Simulation summary

Within DFT (PBEsol), NbS2 (No. 205) (external pressure of 8 GPa) (remark: doubtful: it includes the strain energy of another functional's geometry) is found to have an enthalpy referenced to the 2H polymorph with trigonal prismatic coordination of 404.7 meV per atom.